Calculations on TiAl3-type TaNi3 with GGA-PBEsol yield a ΔHf of -0.39 eV/atom.
With DFT-LDA, we obtain for CaLu2O4 (space group Cmcm) (remark: doubtful: it includes the strain energy of another functional's geometry) a ΔHf of -3.74 eV/atom.
Calculations on Ta5Al (space group Cmmm) with r²SCAN+rVV10 yield a ΔHf of -0.08 eV/atom.
With HSE, we obtain for CaAuSi (space group Pmma) (remark: doubtful: it includes the strain energy of another functional's geometry) a ΔHf of -0.57 eV/atom.
Calculations on La7GaO12 (space group P1) with GGA-PBEsol yield a ΔHf of -3.19 eV/atom.
With r²SCAN+D3(BJ), we obtain for ZrN2O6F2 (space group P-3m1) a ΔHf of -1.01 eV/atom.
With HSE, we obtain for Mg6La4LiAg (space group Fmm2) a ΔHf of -0.13 eV/atom.
Calculations on Cd5S2Se2Te (space group R3m) with GGA-PBEsol yield a ΔHf of -0.54 eV/atom.
Calculations on Ba2Cu (space group I4/mmm) with r²SCAN yield a ΔHf of 0.04 eV/atom.
With MACE-MPA-0 (machine-learned potential), we obtain for Ag2SbS3 (space group Imm2) a ΔHf of -0.13 eV/atom.
With DFT-LDA, we obtain for Zr3Ti6CN2 (space group C2/m) (remark: doubtful: it includes the strain energy of another functional's geometry) a ΔHf of -0.98 eV/atom.
With optB88-vdW, we obtain for Pd3Al2 (space group I4/mmm) (remark: doubtful: it includes the strain energy of another functional's geometry) a ΔHf of -0.82 eV/atom.
Calculations on NaBiTi2O6 (space group C2/m) with GGA-PBEsol yield a ΔHf of -2.44 eV/atom.
Calculations on TiNbMo2O6 (space group R3) with HSE (remark: doubtful: it includes the strain energy of another functional's geometry) yield a ΔHf of -2.19 eV/atom.
Calculations on MgTiGa6 (space group P4/mmm) with N12 yield a ΔHf of -0.31 eV/atom.
Calculations on CaSc3N (space group Pm-3m) with SCAN yield a ΔHf of -0.53 eV/atom.
Calculations on Fr2RbBiH3F3 (space group Fmm2) with GGA-PBEsol yield a ΔHf of -1.29 eV/atom.
Calculations on Nb2Mo2CN3 (space group P3m1) with r²SCAN yield a ΔHf of -0.73 eV/atom.
With r²SCAN-L, we obtain for Ca4Ga2Al (space group R-3m) a ΔHf of -0.32 eV/atom.
With LDA+SOC, we obtain for CdAs2 (space group P-3m1) (remark: doubtful: it includes the strain energy of another functional's geometry) a ΔHf of 0.09 eV/atom. Experiment gives CdAs2 (I4122) a formation enthalpy of -0.0607 eV/atom (298 K).
With r²SCAN, we obtain for ZrNbTa2Ge2 (space group P4mm) a ΔHf of -0.53 eV/atom.
With SevenNet-l3i5 (machine-learned potential), we obtain for Zr6AgAuZn4 (space group I4/mmm) (remark: doubtful: it relaxed to a cell whose proportions differ from the given one's by over 8%) a ΔHf of -0.27 eV/atom.
Calculations on V2Ag3Au5 (space group Amm2) with SevenNet-0 (machine-learned potential) (remark: doubtful: it relaxed to a cell whose proportions differ from the given one's by over 8%) yield a ΔHf of 0.05 eV/atom.
With HSE, we obtain for CaSnF6 (space group Fm-3m) a ΔHf of -3.21 eV/atom.
With optPBE-vdW, we obtain for NaFePb2O6 (space group R3) (remark: doubtful) a ΔHf of -1.32 eV/atom.
With r²SCAN, we obtain for Rb2Na3LiH6 (space group C2) a ΔHf of -0.28 eV/atom.
With PET-OMAD-S (machine-learned potential), we obtain for Ba2AgAs (space group R-3m) a ΔHf of -0.61 eV/atom.
Calculations on TaZrTi2N4 (space group Pmm2) with r²SCAN yield a ΔHf of -1.67 eV/atom.
With HSE, we obtain for Ti3Cu (space group P4/mmm) a ΔHf of -0.03 eV/atom.
Calculations on Sr2Au (space group I4/mcm) with HSE (remark: doubtful: it includes the strain energy of another functional's geometry) yield a ΔHf of -0.48 eV/atom.
With r²SCAN, we obtain for MgCdO2 (space group Pmmn) a ΔHf of -2.08 eV/atom.
With rMS-RPBEl, we obtain for La6LuScO2 (space group Fm-3m) a ΔHf of -1.10 eV/atom.